With r2SCAN, we obtain for SiO2 (silica) (space group P6222) a density ρ of 2.44 g/cm³, an energy above the convex hull of competing phases of 10 meV per atom and a cohesive energy (E_coh) of 6.46 eV per atom. In experiments on it, the density is 2.533 g/cm³ (high quartz (hexagonal, called α in source), high-temperature form) and the cohesive energy is 1859 kJ/mol (β-quartz, 873 K, enthalpy of atomisation from thermochemical data).
With r2SCAN, we obtain for Mg23ZnSb4As4N8 (space group P4/mmm) a density ρ of 4.06 g/cm³, an energy above the convex hull of competing phases of 16 meV per atom and a cohesive energy (E_coh) of 3.31 eV per atom.
With r2SCAN, we obtain for Pt5Cu2Si (space group Pbam) a density ρ of 16.80 g/cm³, an energy above the convex hull of competing phases of 34 meV per atom, a cohesive energy (E_coh) of 5.47 eV per atom and a total density of states (TDOS) at EF of 0.56 per eV per atom.
Calculations on Ag2HgGeSe2S2 (space group P1) (treated as non-magnetic) with r2SCAN yield a density ρ of 5.99 g/cm³ and a cohesive energy (E_coh) of 2.90 eV per atom.